| Formula | Symmetry | Case | Functional | Conduction-electron plasma energy [eV] |
|---|---|---|---|---|
| YZrN2 | P63/mmc | - | r²SCAN+rVV10, from the optical spectrum | 2.81 |
| ZrNbS4 | P-3m1, trigonal | - | r²SCAN+rVV10, from the optical spectrum | 2.21 |
| MgAgSn | F-43m, cubic | - | r²SCAN, from the optical spectrum | 6.82 |
| Cs6AuCd | Amm2, orthorhombic | - | r²SCAN, from the optical spectrum | 1.65 |
| PbPt2O4 | P-1 | wavelength: 633, thickness: 10 | r²SCAN+rVV10, from the optical spectrum | 2.76 |
| Sr2TiWN4 | P4mm | - | r²SCAN, from the optical spectrum | 3.44 |
| LiSc2HfO2N2 | Pmmm, orthorhombic | - | r²SCAN, from the optical spectrum | 4.76 |
| In4Se2S3 | C2/m, monoclinic | - | r²SCAN+rVV10, from the optical spectrum | 3.67 |